{"formula": "Ag2GeSTe2", "sg": "Cmc21", "case": "-0.8% uniaxial strain along [100]", "xc": "DFT-r2SCAN", "longest distance from Ag to its first shell of neighbours [Å]": 2.871, "mean transverse strain [%]": 0.294}